a regular As-As bond with added S near the interface of Al2O3 on As-terminated In0.5Ga0.5As(001), 1.2 Å into the In0.5Ga0.5As from interface 1, the upper As-terminated (001) face of In0.5Ga0.5As against Al2O3 by DFT-HSE06 (remark: one site in one model; shallow levels aren't counted; the passivant doesn't stay bonded at the defect; includes a wider rearrangement of the stack) -> stable charge with the Fermi level at the VBM of In0.5Ga0.5As 1 e, stable charge with the Fermi level at the CBM of In0.5Ga0.5As 0.00 e